When Zn impurity in orthorhombic TiSi2 [Fddd, #70] (element-rich limits at μ_i = μ_i(pure element) or where a vacancy formation energy reaches zero, other compounds neglected) is calculated with RPBE on r2SCAN geometries (remark: not checked against measurements), the equilibrium activation energy of diffusion as an interstitial, from its most stable site (Ti-rich) is 2.97 eV and the equilibrium activation energy of diffusion as an interstitial, from its most stable site (Si-rich) is 2.20 eV.
We ran PBEsol on r2SCAN geometries on dissolved Na in MoSi2 [I4/mmm] (rich limits set by the pure elements or spontaneous vacancies, ignoring other compounds) (remark: not checked against measurements; may not be converged with the cell's size; this route is in doubt) and found that its equilibrium activation energy of diffusion as an interstitial, from its most stable site (Mo-rich) is 7.04 eV and its equilibrium activation energy of diffusion as an interstitial, from its most stable site (Si-rich) is 6.77 eV.